According to HSE12s, MgSc5Cu3Ni3 [Imm2, #44] has a N(E) within ~0.4 eV of E_F of 0.528 states/eV per atom.

At the SOGGA level, TaRh6Au2 [Immm] shows a N(E) within ~0.2 eV of E_F of 1.083 states/eV per atom.

According to r²SCAN+rVV10, MnRuCl6 [C2/m, #12] has a net magnetic moment μ of 0.86 Bohr magnetons per atom.

At the PET-MAD-S 1.6 (machine-learned potential) level, ordered Ba0.5Sr0.5F [R-3m, #166] shows a bulk elastic modulus of 35 GPa.

According to r2SCAN, MgGaF5 [C2/c, #15] (ε_biax = -2.4% in the (100) plane) has a hole effective mass (harmonic mean over directions) of 3.535 m_e, a strain energy of 12.23 meV per atom and a mean in-plane stress (negative in compression) of -6.588 GPa.

According to r²SCAN+D3(BJ), C6H18AlCl3N2 [Pnma] (+1% uniaxial strain along [100]) has an electron band mass of 1.16 m_e.

At the r2SCAN level, Mg2Sn5S5Se2 [R3m, #160] (ε_biax = -0.8% in the (10-10) plane) shows an a-axis length of 4.037 angstrom, a cell length c of 69.62 angstrom, a crystallographic density D_x of 4.907 g/cm^3, an average nearest-neighbor distance ⟨d_NN⟩ of 2.817 angstrom, a minimum first-shell coordination distance d_min of Sn of 2.869 angstrom and a maximum first-shell bond length around tin of 2.960 angstrom.

At the PBEsol level, Nb3GeO6 [P6322, #182] shows a formation energy from the elements of -2.25 eV per atom.

According to GLLB-SC, HfZr2Se6 [P-31c] (-1% biaxial strain in the (0001) plane) has a hole effective mass (harmonic mean over directions) of 0.293 m_e.

According to PBEsol, LaZnIn [P63mc] has a formation energy from the elements of -0.50 eV per atom.

At the vdW-DF-cx level, ordered Cs0.5Rb0.5Te0.5Se0.5 [P3m1, #156] shows an average volume per atom of 43.9 Å3/atom.

According to LDA, WSeTe [P1, #1] (remark: doubtful: it includes the strain energy of another functional's geometry) has a formation energy from the elements of -0.21 eV per atom.

According to LDA, Bi4P2Se3 [P-3m1, #164] (constrained to the Bi4As2Se3 lattice) has a calculated E_g^dir of 0.393 eV.

According to HSE06+D3, n-butane (C4H10) (remark: doubtful) has a hole effective mass (harmonic mean over directions) of 3.330 m_e.

According to r²SCAN+SOC, ordered Ba2.5Sr0.5LaIn4 [I4/mmm, #139] has a calculated E_g of 0.00 eV.

At the EAM (force field) level, TaMo8 [I4/mmm, #139] (remark: without LO-TO splitting) shows a highest phonon wavenumber at q = 0 (without LO–TO splitting) of 252 cm⁻¹.